monoclinic HfO2, oxygen interstitial, charge -2, atom: Hf with 8 O at 2.05 to 2.36 Å, 2.1 Å from the defect by r2SCAN -> Bader charge of Hf (ground state) 2.62 e, change in the Bader charge of Hf (from the perfect crystal) -0.03 e
HfZrO4 in Pc, C on O's site next to C on O's site, polar orthorhombic phase, Hf and Zr in alternate (001) planes, charge 0, on the O site with 2 Hf at 2.12 to 2.24 Å and 2 Zr at 2.15 to 2.26 Å and the O site with 2 Hf at 2.13 to 2.25 Å and 2 Zr at 2.13 to 2.26 Å by r2SCAN -> Bader charge of Hf (one atom 3.1 Å from the defect's centre) 2.61 e, Bader charge of O (mean over 3 atoms 3.1 Å from the defect's centre) -1.33 e, Bader charge of Hf (one atom 3.2 Å from the defect's centre) 2.62 e, Bader charge of O (one atom 3.7 Å from the defect's centre) -1.36 e, Bader charge of O (one atom 4.6 Å from the defect's centre) -1.35 e, Bader charge of O (one atom 5.1 Å from the defect's centre) -1.31 e